DFT results

DFT-LDA predicts that a 5-layer stack of H-MoTe2 in AbA BcB AbA CaC AbA stacking (sites lettered from the bottom, anions in capitals) (remark: not checked against measurements) has a ⟨φ⟩_2 − ⟨φ⟩_1 (layer averages of the electrostatic potential at the atoms, numbered from the lowest layer) of -48.6 mV, a ⟨φ⟩_3 − ⟨φ⟩_2 (layer averages of the electrostatic potential at the atoms, numbered from the lowest layer) of 62.7 mV, a ⟨φ⟩_4 − ⟨φ⟩_3 (layer averages of the electrostatic potential at the atoms, numbered from the lowest layer) of 65.0 mV and a ⟨φ⟩_5 − ⟨φ⟩_4 (layer averages of the electrostatic potential at the atoms, numbered from the lowest layer) of -75.5 mV.
HSE06 on r2SCAN+rVV10 geometries gives a 4-layer stack of GaSe in AbbA CaaC AccA CbbC stacking (sites labeled bottom to top, uppercase for anions and lowercase for cations) (remark: not checked against measurements) a ⟨φ⟩_2 − ⟨φ⟩_1 (layer averages of the electrostatic potential at the atoms, numbered from the lowest layer) of 23.9 mV, a ⟨φ⟩_3 − ⟨φ⟩_2 (layer averages of the electrostatic potential at the atoms, numbered from the lowest layer) of 0.0 mV and a ⟨φ⟩_4 − ⟨φ⟩_3 (layer averages of the electrostatic potential at the atoms, numbered from the lowest layer) of -23.9 mV.
optB86b-vdW gives 6L MoS2 stacked AbA CaC AbA CaC AbA BcB (sites labeled bottom to top, uppercase for anions and lowercase for cations) (remark: not checked against measurements) a ⟨φ⟩_2 − ⟨φ⟩_1 (layer averages of the electrostatic potential at the atoms, numbered from the lowest layer) of 65.3 mV, a ⟨φ⟩_3 − ⟨φ⟩_2 (layer averages of the electrostatic potential at the atoms, numbered from the lowest layer) of -56.5 mV, a ⟨φ⟩_4 − ⟨φ⟩_3 (layer averages of the electrostatic potential at the atoms, numbered from the lowest layer) of 56.7 mV, a ⟨φ⟩_5 − ⟨φ⟩_4 (layer averages of the electrostatic potential at the atoms, numbered from the lowest layer) of -58.4 mV and a ⟨φ⟩_6 − ⟨φ⟩_5 (layer averages of the electrostatic potential at the atoms, numbered from the lowest layer) of -66.4 mV.
rev-vdW-DF2 with spin-orbit coupling gives a 4-layer stack of WSi2N4 in AbBcBbA BcCaCcB CaAbAaC BcCaCcB stacking (sites lettered from the bottom, anions in capitals) (remark: not checked against measurements) a ⟨φ⟩_2 − ⟨φ⟩_1 (layer averages of the electrostatic potential at the atoms, numbered from the lowest layer) of 140.5 mV, a ⟨φ⟩_3 − ⟨φ⟩_2 (layer averages of the electrostatic potential at the atoms, numbered from the lowest layer) of 136.4 mV and a ⟨φ⟩_4 − ⟨φ⟩_3 (layer averages of the electrostatic potential at the atoms, numbered from the lowest layer) of -137.2 mV.
optB86b-vdW predicts that a 6-layer stack of WSe2 in AbA BcB AbA BcB CaC AbA stacking (sites lettered from the bottom, anions in capitals) (remark: not checked against measurements) has a ⟨φ⟩_2 − ⟨φ⟩_1 (layer averages of the electrostatic potential at the atoms, numbered from the lowest layer) of -39.2 mV, a ⟨φ⟩_3 − ⟨φ⟩_2 (layer averages of the electrostatic potential at the atoms, numbered from the lowest layer) of 47.8 mV, a ⟨φ⟩_4 − ⟨φ⟩_3 (layer averages of the electrostatic potential at the atoms, numbered from the lowest layer) of -49.5 mV, a ⟨φ⟩_5 − ⟨φ⟩_4 (layer averages of the electrostatic potential at the atoms, numbered from the lowest layer) of -50.8 mV and a ⟨φ⟩_6 − ⟨φ⟩_5 (layer averages of the electrostatic potential at the atoms, numbered from the lowest layer) of -58.5 mV.
HSE06 on r2SCAN+rVV10 geometries gives an AbbA-BccB-CbbC-AccA-stacked 4-layer GaS (sites labeled bottom to top, uppercase for anions and lowercase for cations) (remark: not checked against measurements) a ⟨φ⟩_2 − ⟨φ⟩_1 (layer averages of the electrostatic potential at the atoms, numbered from the lowest layer) of 0.2 mV, a ⟨φ⟩_3 − ⟨φ⟩_2 (layer averages of the electrostatic potential at the atoms, numbered from the lowest layer) of 0.0 mV and a ⟨φ⟩_4 − ⟨φ⟩_3 (layer averages of the electrostatic potential at the atoms, numbered from the lowest layer) of -0.2 mV.